First-principles data

1. wurtzite aluminum nitride, Y_Al-B_Al pair, charge +1, spin 1/2, about Cs symmetry, nucleus: N with 1 B at 1.46 Å, 2 Al at 1.91 to 1.92 Å and 1 Y at 2.22 Å, 3.31 Å from the atom with the most spin: HSE06 hybrid DFT principal ¹⁴N hyperfine value (smallest in size) -0.20 MHz, principal ¹⁴N hyperfine value (middle in size) -0.23 MHz, principal ¹⁴N hyperfine value (largest in size) 3.25 MHz, core-polarization part of the isotropic ¹⁴N hyperfine coupling -1.05 MHz